crystal; space group; system; functional; result
xenotime yttrium(III) phosphate; I4_1/amd; temperature: 300; r2SCAN; "max. principal κL (300 K, BTE, r2SCAN) 22.41 W m⁻¹ K⁻¹; lowest directional κL at 300 K (r2SCAN) 14.68 W m⁻¹ K⁻¹; κL,max/κL,min (r2SCAN, 300 K) 1.5; isotopically pure average lattice thermal conductivity at 300 K (r2SCAN, BTE) 17.29 W m⁻¹ K⁻¹; mean relative phonon linewidth at 300 K (r2SCAN) 0.9 %; r2SCAN BTE coherent share of κ_lat at 300 K 2 %"
Ir4 Mg1; I4/m; wavelength: 633, thickness: 10; PBEsol, from the optical spectrum; intraband plasma frequency 3.39 eV